{"compound": "pyrite-type GeN2", "system": "Zr_Ge", "method": "the study of a defect (r²SCAN, against HSE06's band edges)", "defect's formation energy in mid-gap, under the growth that favours it [eV]": 2.54}
{"compound": "CaBa2O3", "space_group": "P-3m1", "system": "Mg_i", "method": "the study of a defect (r²SCAN, against HSE06's band edges)", "defect's formation energy in mid-gap, under the growth that favours it [eV]": -1.56, "interstitial's formation energy in mid-gap, from its element [eV]": -2.05}